With r2SCAN, we obtain for ordered GaP₀.₅As₀.₅ [Cm] a hole eff. mass (directional harmonic avg.) of 0.164 m_0.

With WC, we obtain for the gallium yttrium nitride Ga₃YN₄ [Cm] a hole eff. mass (directional harmonic avg.) of 1.732 m_0.

With r2SCAN, we obtain for a sheet of InGaSSe (+1% biaxial strain in its plane) (remark: doubtful) a hole eff. mass (directional harmonic avg.) of 0.336 m_0.

Calculations on the scandium yttrium aluminum nitride Sc₂YAl₂N₅ [R-3m] with r2SCAN yield a hole eff. mass (directional harmonic avg.) of 0.454 m_0.

Calculations on Zr₃Ge₃N₈ [C2] (-0.5% equibiaxial strain in (100)) with r2SCAN yield a hole eff. mass (directional harmonic avg.) of 1.060 m_0, an energy difference ΔE with respect to the unstrained lattice of 0.377 meV per atom and a mean in-plane stress (negative in compression) of -0.853 GPa.

With rev-vdW-DF2, we obtain for WMo3Te8 [Imm2] (+1% biaxial strain in the (010) plane) a hole eff. mass (directional harmonic avg.) of 1.372 m_0, an energy difference ΔE with respect to the unstrained lattice of 2.233 meV per atom and a mean in-plane stress (negative in compression) of 1.458 GPa.

With LDA, we obtain for LiCoOSe [R3m] a hole eff. mass (directional harmonic avg.) of 3.319 m_0.

With LDA, we obtain for Cd3F2Br2Cl2 [Fmmm] (+1% uniaxial strain along [001]) (remark: doubtful) a hole eff. mass (directional harmonic avg.) of 0.697 m_0.

Calculations on K₂CuClBr₂ [P3m1] with PBE yield a hole eff. mass (directional harmonic avg.) of 2.231 m_0.

With rSCAN, we obtain for the yttrium indium nitride Y₂In₃N₅ [I4/mmm] a hole eff. mass (directional harmonic avg.) of 0.649 m_0.

With PBE, we obtain for W2TeO9 [Cmmm] (at 2.5 GPa) (remark: doubtful) a hole eff. mass (directional harmonic avg.) of 1.710 m_0.

With r2SCAN+rVV10, we obtain for the hafnium tungsten oxide HfWO₅ [I4mm] (remark: doubtful) a hole eff. mass (directional harmonic avg.) of 1.566 m_0.

With PBE, we obtain for PbZnSSe [P3m1] a hole eff. mass (directional harmonic avg.) of 0.617 m_0.

Calculations on CdMgC₂S₆ [R-3] with revTPSS yield a hole eff. mass (directional harmonic avg.) of 1.124 m_0.

Calculations on PbSi₄C₅ [P3m1] with GFN1-xTB (tight binding) yield a hole eff. mass (directional harmonic avg.) of 1.562 m_0.

With PBEsol, we obtain for the yttrium tantalum oxide YTaO₄ [P-4m2] a hole eff. mass (directional harmonic avg.) of 1.331 m_0.